Simulation summary

LAK run on SrFeRhP2 [I-4m2] finished: mean density of states in a window of roughly ±0.2 eV centred on E_F = 0.343 states/eV per atom